Calculated properties

Compound	Space group	Case	Theory	Remark	Result
shorted FeCAP made of (001)-oriented Pca21 ZrO2 and Mo(110) electrodes	-	8 cation planes thick, bcc Mo strained to fit the film, abrupt single-domain model, polarization counted from cubic fluorite, with 1 O removed for each outermost cation at its top interface, polarized toward the top interface	r2SCAN+rVV10	not checked against measurements	through-thickness electric field in the film (positive along P, negative against it) -4.9 MV/cm
vapor-phase conversion of IrCl(CO)3 and SiH2Cl2 into IrH(CO)3 and SiHCl3 by exchange of ligands	-	-	ωB97M-V//ωB97X-D3(BJ)	not checked against measurements	H(TS) − ΣH(isolated starting reactants) at 298 K for step 2 of 2 on the singlet path 22.6 kJ mol⁻¹
OH/H-terminated Ge(100)-(2×1) (one of each per dimer, all OH on the same side of the dimer row)	-	N atom (in C11H24HfN3; bonded to H, 2 C and Hf; donating an H bond to O) of reacted HfCp(NMe2)3 (turned into C11H24HfN3 (with H from the slab, on O)), coverage 0.78 per nm²	HSE06 ΔSCF on r2SCAN+rVV10 geometries	not checked against measurements; other products may be lower	core-level shift of N 1s, referenced to N bonded to 2 C and Hf in isolated HfCp(NMe2)3, mean of 3 such atoms 1.46 eV
first transition state in the aqueous oxidation of the Si-C bond of SiF3-CH2SiH3 (a cluster model of SiC or SiCO) by H2SO5	-	3 further explicit waters, etchant at 1 mol/L, its parts already together, multistep oxidation; at this point: Si-O forms and H transfer	B3LYP-D4/C-PCM	-	distance between the central Si and the leaving C 1.846 Å; absolute value of the imaginary frequency 238 cm⁻¹; forming Si–O bond distance 1.955 Å; ∠(forming bond, bond to LG) 92 deg
amorphous In-Zn oxide (In:Zn = 2:1)	-	O atom (neighbours Zn at 2.06 Å (which has 4 O), In at 2.12 Å (5 O), In at 2.16 Å (5 O), In at 2.52 Å (6 O); 1.9 Å from the defect) at an O vacancy (charge +2; the missing O was bonded to 3 In; nearest metals In at 1.9 Å, In at 2.2 Å, In at 2.5 Å, In at 3.0 Å and In at 3.2 Å), 1 eV broadening, energy scale calibrated to ZnO's measured peak	r2SCAN with a full core hole	not checked against measurements; a learned potential made the glass	O K-edge XAS peak cross-section (1st of 5 peaks) 0.85 Mb; oxygen K-edge photoabsorption cross section at peak 2 of 5 0.85 Mb; photoabsorption cross-section σ at the 3rd of 5 O K-edge peaks 0.40 Mb; σ_peak (O K-edge, peak 4 of 5) 0.42 Mb; σ_peak (O K-edge, peak 5 of 5) 0.43 Mb
tetragonal MgSe2Zn	#115	point defect As_{Mg}, an ordered alloy	DD-RSH-CAM	-	0–0 transition energy for hole capture starting from charge state 0 2.38 eV; Franck-Condon shift d_FC for capture of a hole by a center of charge 0 1.04 eV; average phonon energy ⟨ħω⟩ for hole trapping at a defect of charge 0 16 meV; lower bound on the HR factor for hole capture at charge 0 65.1; classical barrier height E_b for nonradiative h⁺ capture at q = 0 0.43 eV; PL peak position for radiative hole capture by the 0 charge state 1.34 eV
polar Pca2₁ phase of Hf0.5Zr0.5O2 with 3.12 cat.% La and F on 1.56% of anion sites	-	stress-free, one quasi-random Zr16Hf15LaO63F cell, uniform polarization reversal through the tetragonal structure	LDA	the same calculation in r2SCAN+rVV10 missed its lab check; real films switch at far lower fields	intrinsic coercive field from max. dE/dP along the path, forward switching 12.5 MV/cm; intrinsic coercive field from the maximum slope of the switching path, backward 13.3 MV/cm
4H-SiC(0001) with a full H monolayer on the surface Si atoms, after 1.0 nm⁻² of the H have been replaced by Cl	-	reaction H(surface) + 1/2 Cl2(g) → Cl(surface) + 1/2 H2(g), 0.98 nm² cell	rev-vdW-DF2//r2SCAN+rVV10	r2SCAN+rVV10 missed its lab check on metals; on the hexagonally stacked one of this polytype's two terraces	mean reaction energy between zero coverage and this coverage -1.81 eV
cubic NiSi2	#225	point defect Al_{Si}	r2SCAN	not checked against measurements	Al impurity formation energy, referenced to bulk Al and bulk Si -0.93 eV
reaction AlH3(N(CH3)3)* → AlH2(N(CH3)3)* + H* on Al/Ni-terminated NiAl(110) precovered with 3.0 (EtCp) per nm²	-	1.64 nm² cell	rev-vdW-DF2	this method missed its lab check on clean surfaces' barriers; the clean surface's cell may differ in width	transition-state destabilisation relative to the clean surface, both energies referenced to the gas (positive = less stable) 0.86 eV
Si3H8 adsorbed on Ni/Si-terminated NiSi(111) precovered with 1.9 dmap per nm²	-	1.54 nm² cell, dmap: 1-dimethylamino-2-propoxide	rev-vdW-DF2	an adsorbed state may be short-lived; it may split as it lands; the layer has a lower arrangement that the search missed	longest Si–H bond in the adsorbed species 1.50 Å; Si–Si bond distance in the adsorbate 2.35 Å
polar Pca2_1 Hf0.5Zr0.5O2(001) slab between the N faces of two TiN(111) electrodes shorted together	-	8 cation planes thick, ordered alloy, rock-salt TiN strained to fit the film, abrupt single-domain model, polarization counted from cubic fluorite, with 1 O removed for each outermost cation at its top interface, polarized toward the top interface, at the interface that the polarization points toward	r2SCAN+rVV10	not checked against measurements; an electrode reconstructed; the film reconstructed here	out-of-plane separation Δz between the film's outermost cations and the electrode's terminating plane 1.35 Å; intralayer buckling of the electrode's 1st layer 0.24 Å; areal Bader charge density of the nearer half of the electrode -9.48 e/nm²
reaction H2* + I* → HI* + H* on Al-terminated D023-ZrAl3(110)	-	-	RPBE//rev-vdW-DF2	-	activation barrier with respect to the separately adsorbed reactants 1.66 eV
shorted FeCAP made of (001)-oriented Pca21 Hf0.5Zr0.5O2 and Mo(110) electrodes	-	8 cation planes thick, ordered alloy, bcc Mo strained to fit the film, single domain, polarization counted from cubic fluorite, with In in place of all the outermost cations and 1/2 O removed for each outermost cation at its top interface	LDA on r2SCAN+rVV10 geometries	not checked against measurements; an interface reacted	polarisation-induced change in mean electron barrier Δφ_n (both interfaces, up state minus down state) -0.32 eV; energy difference between polarization states (up minus down) -1.22 J/m^2
A-type La2O3	-	point defect Co_{La}, net spin 3 μB at charge -1 and 2 μB at charge -2, in a metastable form at charge -2	DD-r2SCAN	it has rearranged away from the named sites; one vibration describes it poorly; from an extrapolated curve; such values missed their lab check	dimensionless Huang–Rhys coupling constant S for the defect relaxing in charge state -2 from its charge -1 geometry 71
EtOH adsorbed on GaN(0001), with H on three in four of the top Ga atoms	-	coverage 0.95 per nm², intact	rev-vdW-DF2//r2SCAN+rVV10	not checked against measurements; the slab has an unscreened polarization field	binding energy to the surface (negative if bound) -1.38 eV
W(110)/a-HfO2/W(110) stack with 6.2 extra O atoms per nm²	-	O atom (bonded to 2 Hf at 2.10 to 2.25 Å and 2 W at 2.14 to 2.28 Å; 2.9 Å from the defect's centre; 1.7 Å into the amorphous HfO2 from the electrode's outer plane) at interstitial H (1.2 Å outside the electrode's outer plane) in a stack	LAK ΔSCF on r2SCAN geometries	atoms' shifts narrowly missed their lab check; one small model of the interface; the stack has a lower, rebuilt form	O 1s chemical shift relative to the same atom in the absence of the defect -0.20 eV
Ta substituted for one Si atom in the top plane of the Si-terminated C49-TiSi2(021) surface	-	axes a < c < b	rev-vdW-DF2	the real surface would probably be partly covered by its own adatoms; metastable, as the impurity lies lower away from the site	height of the tantalum atom over the uppermost atoms of the pristine surface 0.19 Å; off-site displacement of Ta 0.38 Å; d_min(Ta–Si) 2.52 Å; d_min(Ta–Ti) 2.69 Å; Bader charge on Ta 0.03 e; greatest distance moved by a host atom 0.22 Å
α-cristobalite SiO2(101) surface with a single-silanol density of 4.9 nm⁻²	-	reaction O-Mn(C5H5)* + N2H4 → O-Mn(NHNH2)* + CpH (co-reactant's ligand exchange; following O-H* + MnCp2 → O-Mn(C5H5)* + CpH; the grafted Mn is bonded to one O and one OH of the surface), 1.63 nm² cell	transition-state theory on rev-vdW-DF2//r2SCAN+rVV10	r2SCAN+rVV10 missed its lab check on barriers; the products lie above the transition state; the reference surface isn't in its lowest form	lg(k/s⁻¹), adsorbed state → TS, at 300 °C 5.5; lg(k/s⁻¹), adsorbed state → TS, at 400 °C 6.5
threefold-coordinated Si atom (C_3≡Si•) near the interface of SiO2 on polar 4H-SiC faces	-	0.8 Å into the 4H-SiC from interface 1, the Si face, (0001), of 4H-SiC against SiO2, total charge +1, reaction: Si-H → H in one of that atom's back bonds	HISS	one path at one site in one model; the same calculation in HSE06 missed its lab check	energy of the transition state relative to the neutral passivated site alone and a hole at the valence edge of 4H-SiC 1.70 eV; energy of the final state relative to the neutral passivated site alone and a hole at the valence edge of 4H-SiC 1.57 eV
Sb monomer at an A step (square microfacet) on Zn(0001)	-	-	r2SCAN+rVV10	this method missed its lab check on barriers	upper-terrace diffusion barrier (hopping) 0.132 eV; activation energy for adatom hopping along the foot of the step 0.561 eV; E_hop for descent over the step (from the upper edge) 0.088 eV; E_ES (hopping), descent saddle relative to terrace saddle -0.043 eV; interlayer diffusion barrier by the exchange (push-out) mechanism, from the upper step edge 0.088 eV; Ehrlich–Schwoebel barrier for exchange (step-descent saddle energy minus terrace saddle energy) -0.043 eV
Ge(001)–GeO2 interface	-	interstitial H (charge +1; 4.1 Å into the Ge from the interface; nearest its centre are H at 0.0 Å, Ge at 1.7 Å and Ge at 1.7 Å) in a stack	PBEsol on HSE06 geometries	atoms' shifts narrowly missed their lab check; one small model of the interface	change in Ge 2p binding energy on introducing the defect (initial-state model, 2-atom average at 4.1 Å from the defect centre) 0.24 eV; change in Ge 2p binding energy on introducing the defect (initial-state model, 3-atom average at 4.3 Å from the defect centre) 0.23 eV
2H-AlN	-	point defect W_{Al}, net spin 4 μB at charge -1 and 5 μB at charge -2	HSE06	-	total mass-weighted distortion ΔQ (-1/-2) 4.82 amu^½ Å; max. atomic displacement, -1/-2 0.32 Å
polar o-HfO2 with 6.25% of the cations replaced by La and 1.56% of the O sites left vacant as compensation	-	(111) film at -3% biaxial strain, one quasi-random Hf30La2O63 cell, uniform polarization reversal with the polar and spacer layers swapping roles	HSE06 on r2SCAN+rVV10 geometries	not checked against measurements	ferroelectric switching energy barrier 49.2 meV per formula unit